First-principles data

## gallium(III) phosphide (GaP), technetium on the gallium site, charge -1, spin 1/2, about C3v symmetry, nucleus: P with 1 Tc at 2.29 Å and 3 Ga at 2.34 to 2.37 Å, 2.29 Å from the atom with the most spin, mean of 3 alike
DFT-HSE06 results
remark: the isotropic part lacks core polarization
isotropic hfcc a(³¹P): -42.1 MHz
³¹P anisotropic hyperfine coupling constant b (A∥ = a + 2b): 1.38 MHz

## ZrSiO4 (I41/amd), P on Si's site next to P on Si's site, charge +1, spin 1/2, about Cs symmetry, nucleus: P with 4 O at 1.53 to 1.55 Å, part of the defect, 3.02 Å from the atom with the most spin
PBEsol on HSE06 geometries results
remark: this charge is never the stable one; the isotropic part lacks core polarization; in a test radical the isotropic part was over 25% off the all-electron value
isotropic hfcc a(³¹P): 1.00 MHz
³¹P anisotropic hyperfine coupling constant b (A∥ = a + 2b): 0.15 MHz

## zinc-blende InP (F-43m), In on P's site, charge 0, spin 1, about C3v symmetry, nucleus: P with 4 In at 2.56 to 2.57 Å, 4.19 Å from the atom with the most spin, mean of 6 alike
DD-PBE0 on HSE06 geometries results
remark: the isotropic part lacks core polarization
isotropic hfcc a(³¹P): 37.1 MHz
³¹P anisotropic hyperfine coupling constant b (A∥ = a + 2b): 12.0 MHz

## sinoite (disilicon dinitride oxide), phosphorus on the silicon site adjacent to carbon on the nitrogen site, charge +1, spin 1/2, about C1 symmetry, nucleus: P with 1 O at 1.56 Å, 2 N at 1.63 to 1.65 Å and 1 C at 1.73 Å, part of the defect, 1.73 Å from the atom with the most spin
DFT-HSE06 results
remark: the isotropic part lacks core polarization
isotropic hfcc a(³¹P): -82.4 MHz
³¹P anisotropic hyperfine coupling constant b (A∥ = a + 2b): 3.91 MHz